Calculated properties

At the HISS level, a 2D form of MgVI4 in P2/m, No. 10 (layer count 2) shows a magnetic moment per atom of 0.50 Bohr magnetons per atom.